* TlCr5S8 (C2/m): r2SCAN ΔE_f -1.01 eV atom⁻¹
* SnYb2F6 (#166): r2SCAN ΔE_f -3.58 eV atom⁻¹
* SnHgAg2S4 (#31): HSE06 calculated minimum direct energy gap 1.03 eV [measured: band gap 1.32 eV (wurtzite-stannite)]
* Sn2In2Ba3 (#71): r2SCAN total magnetic moment per atom 0.00 μ_B/atom
* Pb3S2I2 (C2/m): HSEsol calculated minimum direct energy gap 1.85 eV, calculated band gap including spin-orbit coupling 1.28 eV, density 6.52 g cm⁻³, decomposition energy ΔE_d (compound minus competing phases) 13 meV atom⁻¹
* NaMn2AsTe (I41md), transition: Néel: r2SCAN+rVV10 fit to orders mean-field Néel temperature T_N from energy mapping 1363 K, Curie–Weiss temperature Θ_CW from exchange parameters fitted to magnetic orderings -2203 K, magnon bandwidth from energy mapping 178 meV, spin-wave velocity v_sw from exchange constants fitted to different magnetic orders 48.0 km/s
* Rb2SbBrCl4 (#1): r2SCAN+rVV10 ΔE_f -1.65 eV atom⁻¹
* PdK4Se5 (#51): r2SCAN+rVV10 density 3.97 g cm⁻³, decomposition energy ΔE_d (compound minus competing phases) 31 meV atom⁻¹, cohesive energy 3.14 eV atom⁻¹